First-principles data

crystal	space group	case	method	theoretical energy gap [eV]
ZrMo2Se8	#164	-	HSE06+D3(BJ)	0.57
Ba2TiSnO6	#225	-	B3LYP	4.92
Mg3Nb2O8	#12	uniaxial strain ∥ [100]: -1%	r2SCAN	4.79
Mg3Cd2ZnS6	P-4m2	-	HSEsol	3.16
C18H16N2O4	#2	-	rVV10	2.46
TaPt2Al3	P4/mmm	-	LDA	0.00
Zr2TiPtS8	P2/m	-	HSE06+D3	1.34
WRu4NiAl2	#166	under biaxial strain of +2.4% in the (10-10) plane	PBEsol	0.00